DFT results

At the harmonic transition-state theory on optB88-vdW//rev-vdW-DF2 level, AlH(CH3)2(a) → AlH(CH3)(a) + CH3(a) on Al-terminated Al3Ti(110) with 3.6 adsorbed N(CH3)2 per nm² (in-plane cell area 1.4 nm²) (remark: the same calculation in rev-vdW-DF2 missed its lab check on clean surfaces' barriers; the layer rearranges into a higher form than its reference, and a lower one may exist; the saddle has no imaginary mode on a rigid slab) shows a base-10 logarithm of the per-site reverse rate constant in s⁻¹ at 300 °C and unit coverages of 7.5.
At the r²SCAN level, a (10-10)-oriented trigonal SiO2 surface (space group P3121, no. 152) (α-quartz structure, 17.0 Å slab, relaxed in the 1×1 cell, a corrugated cut whose sides interlock by 1.15 Å, with O outermost on both sides, on one of the slab's two faces, for the O atom 1.35 Å below the outermost atom) (remark: the slab may have begun to change phase, so it may depend on the thickness; may depend on the slab's thickness) shows an outward displacement from the ideal bulk position of -0.51 Å, a displacement parallel to the surface from the ideal bulk site of 1.95 Å, a q_Bader of -1.61 e and a closest O-Si contact of 1.63 Å.
At the r²SCAN level, the Σ5 (310)[001] symmetric tilt grain boundary in bcc Mo (pulled along its normal at 0 K with the lateral lattice held, 52-site bicrystal 5.2 Å across at its narrowest with boundaries 13 Å apart, 520 eV cutoff, strain counted from the clean bicrystal's length) (remark: not fully relaxed) shows a radius of the largest cavity at a strain of 12%, from its centre to the nearest nucleus of 2.8 Å and a maximum transverse slip between neighbouring atoms at 12% strain of 0.9 Å.
At the r²SCAN level, Br at a vacancy trap on the N sublattice of hexagonal TaN (space group P-62m, no. 189) (5 Ta and 6 N around the bromine atom) (remark: rough, from a coarse k-mesh) shows a defect relaxation volume of 15.9 Å^3.
At the optB88-vdW on rev-vdW-DF2 geometries level, an ordered monolayer of the sulfonic acid C10H5F17O3S (R-SO3H → RSO3* + H*, R = 1H,1H,2H,2H-perfluorodecyl, H* on a surface anion) on clean anatase TiO2(101) surface (coverage 3.45 molecules nm⁻², 2 per surface cell) (remark: not checked against measurements) shows a monolayer formation energy per molecule from the uncoated substrate and the vapor (negative values favorable) of -3.03 eV.
At the r2SCAN molecular dynamics level, the recoil ejection of H from the surface of HCl-modified Si(100) (6.8 HCl nm⁻² added to the bare p(2×2) buckled-dimer surface) (H atom 1.87 Å below the topmost atom, with 1 H-Si bond to the surface, 3.861 eV recoil along the outward surface normal, 1.18 nm² cell, 0 K, single trajectory) shows an instantaneous restoring force experienced by H at time 2.1 fs of 3.25 eV/Å, an instantaneous restoring force experienced by H at time 4.93 fs of 2.76 eV/Å, an instantaneous restoring force experienced by H at time 9.61 fs of 0.83 eV/Å, an instantaneous restoring force experienced by H at time 18.1 fs of 0.11 eV/Å, an instantaneous restoring force experienced by H at time 29.1 fs of -0.02 eV/Å and an instantaneous restoring force experienced by H at time 40.05 fs of 0.00 eV/Å.
According to r²SCAN, an In atom (bonded to 5 O and 1 H; to 6 O without the defect; 2.19 Å from the defect) at an O vacancy holding two H (charge +2; as one H on metal and a hydroxyl; the missing O was bonded to 2 In and 2 Ga; nearest metals Ga at 1.9 Å, In at 2.2 Å, In at 2.3 Å, Ga at 3.3 Å and Ga at 3.5 Å) in amorphous ternary oxide containing indium and gallium in a mole ratio of 2 to 1 (remark: such values missed their lab check, which had only other elements; a learned potential made the glass) has a ¹¹⁵In quadrupole coupling C_Q (eQV_zz/h) of 295 MHz and an EFG asymmetry parameter η of 0.26.
At the r2SCAN+rVV10 level, a C atom (bonded to 3 H and N; one of 6 alike) of intact adsorbed In(NMe2)3 on hydroxylated α-Al2O3(0001) (15.3 bridging OH/nm²) (coverage = 0.73/nm2) shows a shortest C–H bond of 1.09 Å, a longest C–H bond of 1.10 Å, a C-N bond distance of 1.45 Å and a perpendicular height above the outermost heavy atom of the adsorbate-free substrate of 3.0 Å.
At the optB88-vdW//rev-vdW-DF2 level, W(C2H4)Br(a) → WBr(a) + C2H4(a) on the tungsten (110) surface (remark: this method puts whole depositions too far uphill) shows a surface reaction energy ΔE, each adsorbate in its own cell of 0.37 eV.
According to ωB97M-V/SMD//B3LYP-D4, the intermediate in the aqueous cleavage of the Si-O bond of Si(CH3)(OH)2-OH (a cluster model of a low-k organosilicate) by OH⁻ (3 further explicit waters, etchant at 1 mol/L, associative path; at this point: adduct) has a Wiberg bond order (WBO) of the silicon–oxygen bond to the leaving group of 0.65, a charge of the central Si in Knizia's intrinsic atomic orbital scheme of 1.77 e and an IAO-derived partial atomic charge on the O being displaced of -0.89 e.
According to HSE06, substitutional Te on the P site (TeP) in zinc blende GaP (minimum-energy configuration at every charge state) (remark: not checked against measurements) has a one third of the trace of the isotropic elastic dipole tensor, Tr(P)/3, in the +1 charge state with the Fermi energy at the valence-band edge (positive if the defect expands the lattice) of 8.9 eV.
At the HSE06 level, a Nb–Cl defect pair (NbZr–ClO) in monoclinic ZrO2 (space group P21/c, no. 14) (charge +1, spin 1/2, on the O site with 3 Zr at a mean 2.09 Å, about C1 symmetry, nucleus: Zr with 7 O at 2.05 to 2.26 Å, 3.48 Å from the atom with the most spin) shows a N↑ − N↓ in the atom's Voronoi cell of 0.005 electrons, a PAW-sphere s spin population of the atom of 0.002 electrons and an atomic d spin population ρd (PAW sphere) of 0.003 electrons.